{"formula": "ordered Mg₃PdAl₀.₅Ga₀.₅", "sg": "Pmm2", "case": "ε_[010] = -1%, uniaxial", "xc": "HSE12s", "remark": "doubtful", "strain-induced change in total energy [meV per atom]": 0.625}
{"formula": "Sc5RhZn4", "sg": "P4/mmm", "xc": "PET-OMAD-S (machine-learned potential)", "formation enthalpy [eV/atom]": -0.52}
{"formula": "MoTi₄GeSi₂", "sg": "Imm2", "case": "ε_biax = -1.2% in the (001) plane", "xc": "PBEsol", "volume [Å^3/atom]": 14.6}
{"formula": "MoTi₂Si₂", "sg": "P4/mbm", "xc": "r2SCAN", "ρ [g/cm^3]": 5.582, "average nearest-neighbor distance [angstrom]": 2.470, "length of lattice vector a [angstrom]": 6.513, "lattice constant c [angstrom]": 3.476, "mean distance d_avg of the 6 nearest atoms from the Ti site [angstrom]": 2.599}
{"formula": "orthorhombic perovskite VCaO₃", "xc": "PBEsol", "formation enthalpy [eV/atom]": -2.85}
{"formula": "Al₆AuNiPt₂", "sg": "P3m1", "xc": "r2SCAN+rVV10", "formation enthalpy [eV/atom]": -0.78}
{"formula": "C₁₂H₁₂N₂Te₂", "sg": "P1̄", "case": "at 3 GPa", "xc": "HSE06+D3", "first-shell C bond distance (max.) [angstrom]": 1.485, "volumetric change [%]": -16.24}
{"formula": "4Hb-tantalum disulfide", "sg": "P6₃/mmc", "xc": "vdW-DF3-opt1", "calculated energy band gap [eV]": 0.00}
{"formula": "Pt₂Zr₃S₇Se₃", "sg": "P3m1", "xc": "PET-OMAD-S+D3(BJ) (machine-learned potential)", "volume [Å^3/atom]": 19.4}
{"formula": "NaCuCdS2", "sg": "P3m1", "case": "at 4.5 GPa", "xc": "r2SCAN+rVV10", "volume [Å^3/atom]": 18.2}
{"formula": "Al₂TlZr", "sg": "P4/mmm", "xc": "vdW-DF2", "elastic constant C33 [GPa]": 95.67, "elastic constant C44 [GPa]": 21.89, "VRH Poisson's ratio": 0.375}
{"formula": "SnLa₄AsTe₂", "sg": "P2/m", "xc": "r2SCAN+SOC", "density of states within about 0.2 eV of the Fermi energy [states/eV per atom]": 0.337}
{"formula": "SnNi₃Pt₄", "sg": "I4/mmm", "case": "non-spin-polarized", "xc": "PBEsol", "density of states within about 0.4 eV of the Fermi energy [states/eV per atom]": 1.375, "total energy relative to the FM-initialised calculation [meV per Ni atom]": 16.42}
{"formula": "Ta2TiMoSi4", "sg": "Pmm2", "case": "+1% uniaxial strain along [010], other dimensions held", "xc": "LDA", "density of states within about 0.2 eV of the Fermi energy [states/eV per atom]": 0.432, "strain-induced change in total energy [meV per atom]": 1.769, "uniaxial tensile stress (negative in compression) [GPa]": 3.626}
{"formula": "corundum-type V2O3", "sg": "R-3c", "experiment": "V2O3 (phase not stated): band gap 0.6 eV (approximate, insulating phase below about 150 K)", "xc": "SCAN+rVV10", "calculated energy band gap [eV]": 0.00}
{"formula": "TiCu₂Se₂Te", "sg": "Imm2", "xc": "HSEsol", "calculated energy band gap [eV]": 1.09}
{"formula": "Au₂PtMg₃", "sg": "P4/mmm", "xc": "PET-OMAD-S (machine-learned potential)", "formation enthalpy [eV/atom]": -0.65}
{"formula": "SrPbW2S8", "sg": "I-4", "xc": "HSE06", "remark": "doubtful", "directionally averaged hole effective mass (harmonic mean) [m_e]": 0.900}
{"formula": "ordered HfS₀.₅Te₁.₅", "sg": "P3̄m1", "xc": "HSE06", "calculated energy band gap [eV]": 0.00}
{"formula": "CoNi₂Mn", "sg": "I4/mmm", "xc": "r2SCAN", "remark": "doubtful: it includes the strain energy of another functional's geometry", "formation enthalpy [eV/atom]": -0.07}
{"formula": "Ca₆SSe₃Te₂", "sg": "C2/m", "xc": "SevenNet-l3i5 (machine-learned potential)", "volume [Å^3/atom]": 28.0}
{"formula": "Ag2O3", "sg": "Fdd2", "case": "-2% biaxial strain in the (100) plane", "xc": "GW (G₀W₀@HSE06)", "calculated energy band gap [eV]": 1.87}
{"formula": "C14 Laves phase Cr₂Ti", "case": "ε_biax = -1% in the (0001) plane", "xc": "HSE06", "density of states within about 0.4 eV of the Fermi energy [states/eV per atom]": 0.441, "strain-induced change in total energy [meV per atom]": 2.919, "average of the two in-plane principal stresses (tension taken as positive) [GPa]": -3.575}
{"formula": "Cd2Pb2S2SeTe", "sg": "Amm2", "xc": "PET-OMat-S (machine-learned potential)", "remark": "without LO-TO splitting", "highest Γ-point phonon frequency [cm^-1]": 235}
{"formula": "SnNi₉Fe₂", "sg": "P4/mmm", "xc": "rVV10", "lowest optical phonon frequency at Γ (imaginary shown as negative) [cm^-1]": 94.61}
{"formula": "Mn4WIn3", "sg": "P4/mmm", "xc": "MACE-MPA-0 (machine-learned potential)", "lowest optical phonon frequency at Γ (imaginary shown as negative) [cm^-1]": 52.90}
{"formula": "Pd₂SnTe₃Se₃", "sg": "P3m1", "xc": "BEEF-vdW", "remark": "doubtful: it includes the strain energy of another functional's geometry", "formation enthalpy [eV/atom]": -0.21}
{"formula": "SnCr₂Ag₂S₆", "sg": "C2/m", "case": "C2/m atomic arrangement with 67% mixed pairs", "xc": "HSE06", "net magnetic moment μ [μB/atom]": 0.55}
{"formula": "hafnia", "sg": "P3₁21", "experiment": "HfO2 (phase not stated): smallest direct gap 5.9 eV", "xc": "GW (G₀W₀@PBE)", "calculated direct gap Eg,dir [eV]": 6.364}
{"formula": "2H-barium nickelate", "case": "+2% biaxial (0001) strain at constant perpendicular cell length", "xc": "TASK", "calculated energy band gap [eV]": 1.75}
{"formula": "TiRhAgAl", "sg": "I-4m2", "xc": "PET-OMat-S (machine-learned potential)", "remark": "without LO-TO splitting", "highest Γ-point phonon frequency [cm^-1]": 309}
{"formula": "Sr4Ir4Ga2SiGe", "sg": "I4mm", "xc": "PBEsol", "formation enthalpy [eV/atom]": -0.60}